Simulation summary

According to r2SCAN + Boltzmann transport with a constant relaxation time, C14 Laves phase CsNa2 (after r2SCAN structural relaxation) (remark: this method missed its lab check on Hall coefficients for a constant mean free path) has an ordinary weak-field Hall coefficient at 295 K (negative if electron-like) (field along a) of -7.94 ×10⁻¹⁰ m³/C, an ordinary weak-field Hall coefficient at 295 K (negative if electron-like) (field along c) of 1.67 ×10⁻¹⁰ m³/C and an ordinary weak-field Hall coefficient at 295 K (negative if electron-like) (averaged over directions) of -4.74 ×10⁻¹⁰ m³/C.
According to transition-state theory on optB88-vdW//r2SCAN+rVV10, the reaction Si-H* + aniline → Si-NHPh* + H2 on Si(100)-(2×1), with one OH and one H on each dimer, and every OH on the same side of the row (1.18 nm² cell, gas at 10 Pa) (remark: r2SCAN+rVV10 missed its lab check on sticking probabilities; with estimated vibrations) has a log10 of the net rate per site in s⁻¹, ignoring competing reactions (150 °C) of -12.2, a log10 of the net rate per site in s⁻¹, ignoring competing reactions (250 °C) of -10.0, a log10 of the net rate per site in s⁻¹, ignoring competing reactions (350 °C) of -8.5 and a log10 of the net rate per site in s⁻¹, ignoring competing reactions (450 °C) of -7.4.
At the r2SCAN+rVV10 level, the etch step (*O)2SiF2 + HCl(g) + H2O(g) → (*O)SiClF2 + *OH + H2O(g) (HCl breaking the Si-O back bond, with H2O as the proton's relay; once the site has reacted with 1 HF) on OH-covered SiO2 (101) surface (α-cristobalite model) with 4.9 (Si-O)3Si-OH groups per nm² (cell area 1.63 nm²) (remark: the saddle covers only a later part of the step; the saddle covers only part of the step) shows a zero-point correction to the activation barrier (from the start of the path) of 0.06 eV and a zero-point correction to the transition-state energy (relative to the separated reactants) of 0.22 eV.
At the r2SCAN + spin-orbit coupling + a Boltzmann size-effect model level, B2 PdAl (grain-boundary-free, perfectly rough surfaces (p = 0), orientationally averaged) (remark: not checked against measurements; its bulk resistivity comes from a calculation that missed its lab check) shows a thin-film resistivity at 295 K (5 nm thick) of 15.8 μΩ cm, a thin-film resistivity at 295 K (10 nm thick) of 11.9 μΩ cm, a thin-film resistivity at 295 K (20 nm thick) of 9.74 μΩ cm and a thin-film resistivity at 295 K (50 nm thick) of 8.34 μΩ cm.
According to r2SCAN + spin-orbit coupling + Boltzmann transport with a constant mean free path, K2Ni12As7 [P-6, #174] (after r2SCAN structural relaxation) (remark: the same calculation in r2SCAN missed its lab check; the mean Hall coefficient's sign depends on the scattering that is assumed; so anisotropic that a polycrystal's value can lie far from the mean) has an ordinary weak-field Hall coefficient at 295 K (negative if electron-like) (field along a) of -2.83 ×10⁻¹⁰ m³/C, an ordinary weak-field Hall coefficient at 295 K (negative if electron-like) (field along c) of 1.30 ×10⁻¹⁰ m³/C and an ordinary weak-field Hall coefficient at 295 K (negative if electron-like) (averaged over directions) of -1.45 ×10⁻¹⁰ m³/C.
According to LAK on r2SCAN geometries, a Ga atom (bonded to 4 O; 3.69 Å from the defect) at an O vacancy holding two H (charge 0; as two H on metals; the missing O was bonded to 1 In, 1 Ga and 2 Zn; nearest metals Zn at 2.0 Å, Zn at 2.0 Å, Ga at 2.5 Å, In at 2.8 Å and Zn at 3.1 Å) in amorphous In-Ga-Zn-O (In:Ga:Zn = 2:1:2) (remark: such values missed their lab check; a learned potential made the glass; includes a lasting rearrangement of the glass) has a quadrupole coupling C_Q of ⁷¹Ga of -22.2 MHz.
At the ωB97X-D3(BJ) level, the gas-phase reaction HF + SiH(OSiH3)3 → H2 + SiF(OSiH3)3 (second reactant: a molecular model of a hydride; surface modeled: silica) shows an activation entropy at 298 K and 1 bar (from separated reactants, singlet path) of -145.2 J/(mol K) and a zero-point contribution to the activation enthalpy (from separated reactants, singlet path) of 0.3 kJ/mol.
At the transition-state theory on r2SCAN+rVV10 with RPBE's prefactor level, a single Ru adatom at a B step (with a triangular microfacet) of fcc Co(111) (remark: this method missed its lab check on barriers; the prefactor is assumed, and may be tenfold off) shows a rate per path of descending the step by exchange (25 °C) of 4.9e+09 s⁻¹, a rate per path of descending the step by exchange (100 °C) of 1.6e+10 s⁻¹ and a rate per path of descending the step by exchange (250 °C) of 6.5e+10 s⁻¹.
At the transition-state theory on r2SCAN+rVV10 level, the reaction Si-N + H2O → Si-OH + H-N of one molecule with one Si-N bond in amorphous Si4O5N2 (at one 1.84 Å bond picked for a low transition state and for a low product, with the attacked Si bonded to 3 O and 1 N, and the leaving N to 3 Si at angles of 110° and 142° to the bond) (remark: not checked against measurements; a learned potential made the glass; may be several orders of magnitude too high; rough, as the saddle's unstable mode wasn't resolved; no tunnelling or back reaction) shows a log10 of the rate constant in s⁻¹ (once the molecule is beside the bond, 25 °C) of 8.8 and a log10 of the rate per bond in s⁻¹ (in equilibrium with the gas at 1 bar, 25 °C) of 3.0.
At the DFT-LDA level, vacancy-compensated Gd-doped Pca2₁ ZrO2, Gd on 6.25% of cation sites and vacancies on 1.56% of O sites ((001) film, in-plane biaxial strain -1%, a single quasi-random Zr30Gd2O63 configuration) (remark: not checked against measurements) shows a lattice constant a of 5.164 Å, a lattice constant b of 4.992 Å and a lattice constant c of 5.110 Å.
At the r2SCAN+rVV10 level, an anatase cell of 16 TiO2 units with beryllium replacing 1 of the titanium atoms and 2 H in the interstices (minimum-energy configuration among those examined, symmetry P1, at zero applied stress) (remark: not checked against measurements) shows a mean bond length of Ti of 1.944 Å, an effective coordination number of Ti of 5.9, a mean bond length of Be of 1.545 Å, an effective coordination number of Be of 3, a mean bond length of H of 0.983 Å and an effective coordination number of H of 1.
At the r2SCAN meta-GGA level, lithium replacing aluminum in sapphire (Al2O3) (q = -2) shows a Bader charge of O (mean over 3 atoms 1.9 Å from the defect's centre) of -1.65 e, a Bader charge of O (mean over 3 atoms 2.2 Å from the defect's centre) of -1.65 e, a Bader charge of Al (mean over 4 atoms 2.7 Å from the defect's centre) of 2.51 e, a Bader charge of Al (mean over 3 atoms 3.1 Å from the defect's centre) of 2.51 e and a Bader charge of O (mean over 2 atoms 3.2 Å from the defect's centre) of -1.68 e.
According to r2SCAN meta-GGA, an O atom (bonded to 3 In and 1 Ga; 2.50 Å from the defect) at an O vacancy holding two H (charge +2; as one H on metal and a hydroxyl; the missing O was bonded to 4 In; nearest metals In at 2.1 Å, In at 2.2 Å, In at 2.3 Å, In at 2.6 Å and In at 3.6 Å) in a-InGaO (In:Ga = 2:1) (remark: such values missed their lab check; a learned potential made the glass) has a quadrupole coupling C_Q of ¹⁷O of 2.51 MHz and a field-gradient asymmetry η of 0.69.
At the ωB97M-V//ωB97X-D3(BJ) level, the gas-phase dissociation CuF → Cu + F (remark: not checked against measurements) shows a bond dissociation energy at 0 K of 4.21 eV.
According to r2SCAN on r2SCAN+rVV10 geometries, a Nb atom (bonded to 5 Cl, and to Al of the surface) of intact adsorbed NbCl5 on clean RuAl(110) slab (at a coverage of 1.00/nm²) (remark: at best metastable, as a reacted form is lower) has a Bader charge of Nb (ground state) of 1.77 e, a Bader charge of Nb (with the core hole, counting its charge) of 1.31 e and an adsorbate's gain of Bader electrons with the core hole (which overstates the charge transfer) of 1.25.
According to PBEsol on r2SCAN+rVV10 geometries, a (110)-oriented TiO2/GeO2 superlattice in the rutile structure (1 and 3 cation planes in turn, stress-free, space group Pmmm, the ideal rutile cell's axes a ≤ b) (remark: not checked against measurements) has a mean Born effective charge of Ti along a of 5.22 e, a mean Born effective charge of Ti along b of 5.22 e, a mean Born effective charge of Ti along c of 7.63 e, a mean Born effective charge of Ge along a of 4.37 e, a mean Born effective charge of Ge along b of 4.37 e and a mean Born effective charge of Ge along c of 4.44 e.
According to ωB97X-D3(BJ), gaseous Co(SiH3)⁺ (quartet, cation of: (silyl)cobalt) has a Hirshfeld charge on the Co atom of 0.71 e, a Hirshfeld charge on the silyl ligand of 0.28 e, a Hirshfeld spin population on the Co atom of 2.80 and a Hirshfeld spin population on the silyl ligand of 0.20.
At the DD-PBE0 level, N on O's site in amorphous In-Ga-Zn oxide (In:Ga:Zn = 1:2:1) (remark: a learned potential made the glass; not checked against measurements, and a related check on crystals missed; the sites that gave a value needn't be typical) shows a standard deviation over sites of the reaction energy of filling the O vacancy (from ½N2, charge 0 when empty and -1 when filled, Fermi level at the conduction band minimum) of 0.36 eV and a standard deviation over sites of the reaction energy of filling the O vacancy (from ½N2, charge +2 when empty and -1 when filled, Fermi level at the conduction band minimum) of 0.59 eV.
According to CCSD(T)//ωB97X-D3(BJ), the gas-phase dissociation InH2(OH) → InH2 + OH (remark: not checked against measurements) has a bond dissociation energy at 0 K of 3.99 eV.
At the optB86b-vdW on r2SCAN geometries level, gold replacing molybdenum in Mo2N [I41/amd, #141] (remark: not checked against measurements; the host's order may not be its lowest; the perfect host can distort, which makes this less sure; may not be converged with the cell's size) shows a solution energy (against bulk Au and bulk Mo) of 1.79 eV.
According to HSE06 hybrid DFT, copper interstitial migration in HfO2 [Pca21, #29] (path: the lowest for long-range travel along one line, charge +2) (remark: the supercell may bias an open shell's anisotropy; not checked against measurements) has a lowest principal value of the saddle's elastic dipole less the ground state's orientation average (positive if it expands the crystal) of -7.7 eV, a middle principal value of the saddle's elastic dipole less the ground state's orientation average (positive if it expands the crystal) of 0.3 eV and a highest principal value of the saddle's elastic dipole less the ground state's orientation average (positive if it expands the crystal) of 16.3 eV.
At the r2SCAN+rVV10 level, the reaction O-Si(SiCl3)Cl2* + H2O → O-Si(SiCl3)Cl(OH)* + HCl (co-reactant's ligand exchange; following O-H* + Si2Cl6 → O-Si(SiCl3)Cl2* + HCl; the grafted Si is bonded to one O of the surface; SiCl3 = trichlorosilyl) on OH-covered a-InGaZnO4 with 6.9 OH nm⁻² (surface supercell of 1.16 nm²) (remark: this method missed its lab check on barriers; one patch of a glass that a learned potential made) shows an activation barrier (from an intermediate) of 0.95 eV, a transition-state energy (relative to the separated reactants) of -0.07 eV, a reverse barrier (from an intermediate) of 0.66 eV and an overall barrier (largest rise from any state to a later one, desorption included) of 0.95 eV.
According to HSE06 on r2SCAN geometries, an ordered alloy with yttrium at a site fraction x = 1/6 on the aluminum sublattice of AlN [P63mc, #186] (wurtzite-type, uncharged Al5YN6 cell in space group P31m, [0001] tensile loading with all other stresses relaxed to zero) (remark: not checked against measurements; earlier instabilities weren't tested) has an ideal tensile strength (estimated at r2SCAN's peak strain) of 32.8 GPa.
According to r2SCAN+rVV10, pseudomorphic Al on monolayer WSe2 (1 monolayer) has a work function of 3.62 eV, a shortest distance from the first layer to substrate Se of 2.74 Å, a Bader charge per atom of the first layer of 0.23 e and a magnitude of the top layer's Hirshfeld spin moment per atom of 0.00 μB.
At the r2SCAN-D4//PBE0-D3(BJ) level, the gas-phase reaction AlH3(NEtMe2) + NH3 → AlH2(NH2)(NEtMe2) + H2 (remark: not checked against measurements; the barrier from the reactants' complex may be much higher) shows an activation enthalpy at 298 K (one step, from separated reactants) of 56.0 kJ/mol.
According to r2SCAN+rVV10, substitutional magnesium at the Zr site in the 180° polarization domain wall lying on (010) in Pca2_1 ZrO2 (tetragonal order parameter of opposite sign on the two sides, polar layers in registry, local Pbca stacking, charge q = -2, defect at (0, 0, 0) referred to the nonpolar parent cell, 54 Å² of wall per defect) (remark: not checked against measurements; uncorrected for its images' field, which can attract the wall) has a binding energy to the wall (positive if they attract) of 0.039 eV and a size of its energy difference between the two domains of 0.001 eV.
At the ωB97X-D3(BJ) level, gaseous SiF3(StBu)⁺ (doublet, cation of: (tert-butanethiolato)trifluorosilane) shows a Si-F distance (center to ligand) of 1.558 Å, a Si-S distance of 2.204 Å, a F-Si-F angle of 113 degrees, a smallest F-Si-S angle of 104 degrees and a largest F-Si-S angle of 107 degrees.
According to r2SCAN with HSE06 band edges, hydrogen replacing germanium in zinc-blende GeSi [F-43m, #216] (best-case growth conditions for incorporation, μ_H = -0.71 eV and μ_Ge = 0 eV with the elemental standard states as zero) (remark: not checked against measurements) has a formation energy with Fermi level at valence band top (charge +1) of 3.93 eV, a formation energy with Fermi level at valence band top (charge 0) of 4.04 eV, a formation energy with Fermi level at valence band top (charge -1) of 4.50 eV, a formation energy with Fermi level at valence band top (charge -2) of 5.41 eV, a formation energy with Fermi level at valence band top (charge -3) of 6.73 eV and a formation energy with Fermi level in mid gap of 3.96 eV.
At the HSE06 + Boltzmann transport with a constant mean free path level, Ba3Rh4Ge16 [I4/mmm, #139] (after r2SCAN structural relaxation) (remark: the same calculation in r2SCAN missed its lab check) shows an apparent carrier density from the size of the mean Hall coefficient at 295 K of 3.03 ×10²² cm⁻³ and a Hall mobility at 295 K per nm of mean free path of 0.977 cm²/(V s).
According to scalar-relativistic CCSD(T), a free pair of neutral scandium and zirconium atoms (spin treatment: unrestricted, state: lowest found) (remark: unlike r2SCAN's) has a net number of unpaired spins (2.2 Å apart) of 1.
At the r2SCAN + Landauer transport level, the Rh/H/Rh sandwich with fcc (111) leads and an H coverage of 3.6 atoms/nm² (bottom layer named first, in-plane close-packed rows parallel, upper lead aligned with lower lead) (remark: this method missed its lab check on sharp joins of pure metals; an idealized interface; it has moments that may be an artifact) shows a specific resistance of 0.0239 fΩ m², a mean electron reflection probability of 5.01 % and a Landauer conductance per area of 2.101 ×10¹⁵ S/m².
According to r2SCAN-D4//ωB97X-D3(BJ), the gas-phase dissociation In(tBu)3 → In(tBu)2 + tBu (remark: not checked against measurements) has a bond dissociation energy at 0 K of 1.68 eV.